First-principles data

the reactant complex of the gas-phase protolysis Mo((CH3)3CN)2(N(CH3)2)2 + HCOOH → Mo((CH3)3CN)2(N(CH3)2)(HCOO) + HN(CH3)2 (spin multiplicity 1) was studied in ωB97X-D3(BJ), where its H-N distance (bond that the reaction forms) equals 1.64 Å and its H-N Mayer bond order (bond that the reaction forms) equals 0.12.